{"formula": "cubic Tl₄Al₃Si₃O₁₂Cl", "sg": "P4̄3n", "xc": "DFT (r2SCAN)", "E_form [eV per atom]": -2.55}
{"formula": "trigonal BaCdSbH", "sg": "P3m1", "xc": "r²SCAN with independent particles and r²SCAN's gap", "high-frequency dielectric constant ε∞ in the independent-particle approximation": 10.20, "spread in the absorption edge across light polarizations [eV]": 0.28}
{"formula": "ZrBe", "sg": "Cmcm", "xc": "DFT (r2SCAN)", "remark": "the magnetic order is undecided", "magnetic moment [μB/atom]": 0.00}
{"formula": "MoH", "sg": "P63/mmc", "xc": "isotropic Eliashberg theory in PBEsol", "isotropic Eliashberg Tc [K]": 1.8}